Calculated properties

## calcium fluorosilicate (CaSiF6) (space group R-3), point defect O_i^{0}, supercell size: 32 atoms, reference: pure elements
r²SCAN results
energy of formation: 2.60 eV